Simulation summary

Formula	Space group	System	Functional	Remark	Result	expt.
HgNa₄P₂	R-3m	-	DFT-r2SCAN	-	hole mass (harmonic mean over directions) 0.816 m_e	-
ordered W₀.₅Mo₀.₅	Cmmm	+1.5% strain along the [001] axis, no transverse cell relaxation	DFT-PBE	without LO-TO splitting	highest zone-center phonon 230 cm⁻¹	-
L12 LaTl₃	-	-	DFT-r2SCAN	-	density of states within about 0.2 eV of the Fermi level 0.547 states/eV per atom; mean Fermi velocity 6.200 10⁵ m/s	-
ordered Al₀.₇₅Ga₀.₂₅N	P3m1	3 GPa	DFT-PBE	-	volume 11 Å³ per atom	-
B₄FeHoSc₂	C2/m	-	DFT-PBE	-	volume 14 Å³ per atom	-
Bi₂O₁₃Pb₄Sn₂	Imm2	-	MACE-MPA-0 (machine-learned potential)	-	formation energy -1.4 eV per atom	-
FeIr₃Sn₄	R3	biaxially strained by +2.4% in the (0001) plane	DFT-r2SCAN	not the ground state	calculated band gap 0.0 eV	-
lithium indium disulfide	P3m1	-	DFT-PBEsol	-	density 3.447 g/cm³; mean distance to the nearest neighbour 2.399 Å; lattice constant a 3.975 Å; lattice constant c 6.544 Å; mean distance from the S site to its 4 nearest neighbours 2.453 Å	LiInS2 (Pna21): density 3.52 g/cm³ (single crystal, as-grown, yellowish)